DFT results

| formula | symmetry | case | method | remark | result |
|---|---|---|---|---|---|
| clean Ru(0001) vs. SiOCH modelled as methylated a-SiO2 with 2.8 Si-CH3/nm² and 1.4 OH/nm² | - | initial uptake of (benzene)(1,3-cyclohexadiene)ruthenium after the inhibitor aniline (100 Pa; a layer with a one-molecule gap in each cell wherever it stays), precursor at 10 Pa | transition-state theory on optB88-vdW//r²SCAN+rVV10 (no better than guessing on published processes) | r2SCAN+rVV10 missed its lab check on sticking probabilities; first steps on ideal surfaces, not a film's selectivity; one patch of a glass that a learned potential made; the limits are for a further step that takes 1 s or no time; the slab may have a lower form; this approach missed its lab check on selectivity; uptake on Ru(0001) may be too high; uptake on SiOCH is rough | lower bound on log10(r_uptake on Ru(0001) / r_uptake on SiOCH) at 150 °C 7.2; lower bound on log10(r_uptake on Ru(0001) / r_uptake on SiOCH) at 250 °C 7.1; lower bound on log10(r_uptake on Ru(0001) / r_uptake on SiOCH) at 350 °C 6.9; upper limit of log10(R_Ru(0001)/R_SiOCH) for uptake at 150 °C 10.0; upper limit of log10(R_Ru(0001)/R_SiOCH) for uptake at 250 °C 11.8; upper limit of log10(R_Ru(0001)/R_SiOCH) for uptake at 350 °C 13.1 |
| hafnium zirconate | Pc, #7 | W on the Hf site, net spin 2 μB at charge -2 and 1 μB at charge -3 | HSE | one charge is never the lowest (negative U); from an extrapolated curve; such values missed their lab check | Franck–Condon shift dFC in charge state -3, from the geometry of charge state -2 1.37 eV; Huang–Rhys factor in charge state -3, starting from the geometry of charge state -2 67 |